r2SCAN predicts that the (011) surface of Ta3Fe4AlSb2 [Imm2] (no spin) (remark: may be polar) has a surface energy per unit area of 2.25 J/m^2.

r2SCAN gives AlHf4N3 [P-6m2, hexagonal] a formation enthalpy of -1.49 eV/atom.

r2SCAN, with faces that a learned potential relaxed and DFT didn't gives Mn4Ni9Hg6 [P4/m, tetragonal] a 5 nm particle formation energy from slabs optimized with a machine learning potential rather than DFT of 0.180 eV/atom.

r2SCAN predicts that KBa14GdSc16O40 [Pm, monoclinic] has a formation enthalpy of -3.40 eV/atom.

PBEsol gives SrLaMnAlO6 [F-43m, cubic] a calculated bandgap energy of 1.45 eV.

r2SCAN predicts that Na2Ge2O3 [I213] has a shallow-acceptor binding energy (hydrogenic effective-mass model) of 25.2 meV, an effective acceptor Bohr radius aA of 23.7 angstrom, an Eb (hydrogenic donor) of 75.7 meV, a hydrogenic donor radius of 7.8 angstrom and a total (electronic + ionic) dielectric constant ε0 for screening of a point charge of 12.0.

r2SCAN predicts that In2Hf7N8 [P-6m2] has a volumetric mass density of 11.65 g/cm^3, an atomisation energy per atom of 6.79 eV/atom and an electronic density of states at the Fermi level N(EF) of 0.144 per eV per atom.

r2SCAN+rVV10 gives YB3O6 [Pbcn] a volumetric mass density of 3.75 g/cm^3, an energy above the convex hull of competing phases of 4 meV atom⁻¹ and an atomisation energy per atom of 7.05 eV/atom.

r2SCAN predicts that NiAs-type nickel bismuthide has a volumetric mass density of 11.56 g/cm^3, an atomisation energy per atom of 3.44 eV/atom and an electronic density of states at the Fermi level N(EF) of 0.63 per eV per atom.

r2SCAN predicts that ZnRhF7 [Imma, orthorhombic] has a calculated Eg (direct) of 0.48 eV and a calculated energy gap including spin-orbit interaction of 0.43 eV.

r2SCAN gives SmInO3 [Pnma] a formation enthalpy of -2.79 eV/atom.

r2SCAN+U ΔSCF, scaled to measurement predicts that calcium silicon nitride [Pca21, orthorhombic] has an estimated energy of the first Ce³⁺ 4f–5d absorption band of 2.27 eV.

r2SCAN+rVV10 gives GaV4Te4Se4 [F-43m] a max. atomic moment of 1.31 Bohr magnetons, a saturation magnetization of 0.19 T and an E(lowest non-FM order) − E(FM) of 10 meV per magnetic atom.

r2SCAN predicts that Ni3Cd2Al2 [I4/mmm, tetragonal] has a G of 47 GPa and a modulus of elasticity of 126 GPa.

r2SCAN+rVV10 predicts that Ca3MoO6 [P21/c, monoclinic] has a volume of 12.7 A^3/atom.

r2SCAN predicts that the (0001) surface of Cu19As2 [P-3, trigonal] has a work function of 4.73 eV.

PBE0 gives Cs9K3B24O40Br4 [R3m, rhombohedral] a calculated bandgap energy of 7.07 eV.

r2SCAN predicts that the (0001) surface of Ag2Cd2P3S9 [R32] has a VBM depth below vacuum of 6.33 eV.

r2SCAN+rVV10 predicts that Tl4In3AlS8 [P63/mmc, hexagonal] has a G of 29 GPa and a modulus of elasticity of 74 GPa.

r2SCAN+rVV10 gives the (110) surface of silver antimony telluride [P4/mmm, tetragonal] a surface energy per unit area of 0.39 J/m^2.

r2SCAN predicts that the (10-11) surface of ThSi3N [P-3m1, trigonal] (remark: may be polar) has a surface energy per unit area of 1.25 J/m^2.

r2SCAN+rVV10 predicts that TlCo3S5 [C2/m, monoclinic] has a volume of 16.5 A^3/atom.

r2SCAN+rVV10 gives L21 Ru2TaGa a G of 141 GPa and a modulus of elasticity of 360 GPa.

r2SCAN, of the electrons alone, at long wavelengths gives ThZr2O6 [C2/m, monoclinic] a refractive index of 2.041 and an optical birefringence of 0.082.